{"compound": "MnRu2As", "space_group": "Fm-3m", "method": "OFR2", "N(E) within ~0.2 eV of EF [states/eV per atom]": 0.619, "average Fermi velocity [10⁵ m/s]": 3.184, "spin polarization around the Fermi energy [%]": 91.00, "maximum site-projected spin moment [μ_B]": 3.373}
{"compound": "Ti₃MoCu₂", "space_group": "No. 164", "method": "PET-OMat-S (machine-learned potential)", "ΔEf [eV/atom]": -0.1}
{"compound": "Ba₂AlBiO₆", "space_group": "No. 225", "method": "GW (G₀W₀@HSE06)", "theoretical band gap [eV]": 2.0}
{"compound": "HfAuIn", "space_group": "No. 216", "method": "DFT-r2SCAN", "hole effective mass mh* harmonically averaged over directions [m_0]": 0.513}